DFT results

rev-vdW-DF2 predicts that MoNbTe4 (R3m, rhombohedral) (external pressure of 1.5 GPa) has a density of electronic states g(E) within roughly 0.2 eV on either side of the Fermi level of 0.513 states/eV per atom.
N12 predicts that Mo3ZrSe2Te6 (P3m1, trigonal) (with the lattice vectors of TiMo3Se2Te6) has a density of electronic states g(E) within roughly 0.4 eV on either side of the Fermi level of 0.322 states/eV per atom.